Q: What does hybrid DFT (HSE06) give for Ca2SiTe3Se in Amm2 (remark: doubtful: it includes the strain energy of another functional's geometry)?
A: The E_mix (ref. Ca2SiSe4 and Ca2SiTe4, both Cmmm) is 35.68 meV/atom.